Calculated properties

According to RPBE on r2SCAN geometries, Pd substituting for Rh at the unstable stacking fault for 1/6[112̄] slip on (111) in Rh in Fm3̄m (remark: not checked against measurements) has a segregation energy (on the site nearest the fault plane, negative if bound) of -0.102 eV.

At the RPBE on r2SCAN geometries level, Si on Rh's site at the antiphase boundary on (110) in RhAl in Pm-3m (with a shift of 1/2[1-11], after sliding sideways from the ideal structure) (remark: not checked against measurements) shows a segregation energy (on the site nearest the fault plane, negative if bound) of -1.272 eV.

According to PBEsol on r2SCAN geometries, interstitial C at the coherent twin boundary on (10-12) in Ru in P63/mmc (remark: not checked against measurements) has a segregation energy (on the lowest site in the fault, negative if bound) of -0.865 eV.

According to DFT-r2SCAN, Cu substituting for Mo at the unstable stacking fault for 1/2[111̄] slip on (112) in Mo in Im3̄m (remark: not checked against measurements) has a segregation energy (on the site nearest the fault plane, negative if bound) of -0.799 eV.

At the rev-vdW-DF2 level, Co/Si-terminated CoSi(100) with one Si atom 3.0 Å below the surface replaced by C (relaxed C position: off-site) (remark: this method missed its lab check on pure metals) shows a segregation energy (from the like site 4.4 Å deep, negative if this site is favored) of -0.04 eV.

At the HSE06 on r2SCAN geometries (VASP) level, Ca_In at the (111) intrinsic stacking fault in InAs in F4̄3m (charge state -1) (remark: not checked against measurements; uncertain by about 0.005 eV from the potential step across the fault) shows a segregation energy (on the site nearest the fault plane, negative if bound, from the side of the polar fault on which the guest's energy is lower) of -0.066 eV.

According to rev-vdW-DF2, Ru in place of one Al atom in the top plane of the Al-terminated RuAl(100) surface (remark: this method missed its lab check on pure metals; magnetic, but relaxed without spin; reference state: magnetic, but relaxed without spin) has a segregation energy (from the like site 5.8 Å deep, negative if this site is favored) of 0.50 eV.

According to r2SCAN (VASP), Sn substituting for As at the (111) coherent twin boundary in BAs in F4̄3m (rotation twin, q = -1) (remark: not checked against measurements; uncertain by about 0.005 eV from the potential step across the fault) has a segregation energy (on the site nearest the fault plane, negative if bound, from the side of the polar fault on which the guest's energy is lower) of -0.085 eV.

At the r2SCAN+rVV10 on rescaled rev-vdW-DF2 geometries level, B in place of one Al atom in the top plane of the Al-terminated θ-CuAl2(001) surface (B relaxes off the site) (remark: the same calculation in rev-vdW-DF2 missed its lab check on pure metals; reference state: run without spin, though it may be magnetic) shows a segregation energy (from the like site 4.7 Å deep, negative if this site is favored) of -0.61 eV.

At the RPBE on r2SCAN geometries level, palladium on the molybdenum sublattice at the (110) stacking fault in MoSi₂ in I4/mmm (fault vector 1/4[11̄1]) (remark: not checked against measurements) shows a segregation energy (on the site nearest the fault plane, negative if bound) of 0.523 eV and a segregation energy (on the lowest site near the fault, negative if bound) of -0.059 eV.

According to HSE06 on r2SCAN geometries, Y on Ga's site at the I2 stacking fault on (0001) in GaN in P63mc (charge 0) (remark: not checked against measurements) has a segregation energy (on the site nearest the fault plane, negative if bound) of 0.148 eV and a segregation energy (on the lowest site near the fault, negative if bound) of 0.013 eV.

According to PBEsol on r2SCAN geometries, Cu-site W at the (111) ESF in Cu in Fm3̄m (remark: not checked against measurements) has a segregation energy (on the site nearest the fault plane, negative if bound) of -0.002 eV and a segregation energy (on the lowest site near the fault, negative if bound) of -0.009 eV.

At the PBEsol on rescaled r2SCAN geometries (VASP) level, germanium substituting for silicon at a double Shockley-type stacking fault on (0001), (6,2) in Zhdanov notation, in SiC in P6₃mc (4H stacking, Zhdanov indices ordered towards the Si face, total charge 0 e) (remark: not checked against measurements) shows a segregation energy (on the site nearest the fault plane, negative if bound, from the bulk's hexagonal site) of 0.017 eV.

According to BEEF-vdW on rescaled rev-vdW-DF2 geometries, the In_Co defect 0.7 Å beneath the Si-terminated (111) surface of CoSi₂ (relaxed In position: off-site) (remark: the same calculation in rev-vdW-DF2 missed its lab check on pure metals; the thin clean slab is slightly more stable with its upper planes slid; reference state: metastable, as a structure with a displaced host atom lies lower) has a segregation energy (from the like site 3.8 Å deep, negative if this site is favored) of -2.89 eV.

According to PBEsol on r2SCAN geometries, V on Ti's site at the I2 stacking fault on (0001) in Ti in P63/mmc (remark: not checked against measurements; this method finds another magnetic state) has a segregation energy (on the site nearest the fault plane, negative if bound) of -0.076 eV.

At the PBEsol on rescaled r2SCAN geometries (VASP) level, In_Al at the (111) intrinsic stacking fault in AlSb in F4̄3m (charge state 0) (remark: not checked against measurements) shows a segregation energy (on the site nearest the fault plane, negative if bound) of -0.011 eV.

At the RPBE on rescaled rev-vdW-DF2 geometries level, one germanium atom incorporated in delta-phase Ni₂Si at the nickel lattice site 0.7 Å below the (100) surface terminated by nickel (unit cell with b < a < c, Ge leaves the site during geometry optimization) (remark: the same calculation in rev-vdW-DF2 missed its lab check on pure metals; reference state: a host atom moved far off its site) shows a segregation energy (from the like site 3.8 Å deep, negative if this site is favored) of -1.42 eV.

At the DFT-r2SCAN level, La substituting for Zr at the I2 intrinsic stacking fault on (0001) in Zr in P6₃/mmc (remark: not checked against measurements) shows a segregation energy (on the site nearest the fault plane, negative if bound) of -0.272 eV.

According to RPBE on rescaled r2SCAN geometries (VASP), substitutional Mg on the Sc sublattice at an anti-phase boundary on (111) in Al₃Sc in Pm3̄m (fault vector 1/2[11̄0]) (remark: not checked against measurements; the reference site may not be converged) has a segregation energy (on the site nearest the fault plane, negative if bound) of -0.429 eV.

At the PBEsol on rescaled r2SCAN geometries (VASP) level, interstitial H at the coherent twin boundary on (111) in GaAs in F-43m (a rotation twin, charge +1) (remark: not checked against measurements; uncertain by about 0.005 eV from the potential step across the fault) shows a segregation energy (on the lowest site in the fault, negative if bound, from the side of the polar fault on which the guest's energy is lower) of -0.058 eV.

According to RPBE on r2SCAN geometries, the Ta vacancy at the unstable stacking fault for 1/2[11̄1](110) slip in Ta in Im3̄m (remark: not checked against measurements) has a segregation energy (on the site nearest the fault plane, negative if bound) of -0.566 eV.

At the HSE06 on r2SCAN geometries level, interstitial He at the coherent twin boundary on (111) in BN in F-43m (a rotation twin, charge 0) (remark: not checked against measurements) shows a segregation energy (on the lowest site in the fault, negative if bound) of -0.732 eV.

According to PBEsol on r2SCAN geometries, Hf substituting for Ir at the unstable stacking fault for 1/6[112̄] slip on (111) in Ir in Fm3̄m (remark: not checked against measurements) has a segregation energy (on the site nearest the fault plane, negative if bound) of -0.203 eV.

At the RPBE on r2SCAN geometries level, substitutional Cu on the Al sublattice at an anti-phase boundary on (112) in NiAl in Pm3̄m (fault vector 1/2[111̄]) (remark: not checked against measurements) shows a segregation energy (on the site nearest the fault plane, negative if bound) of -0.368 eV.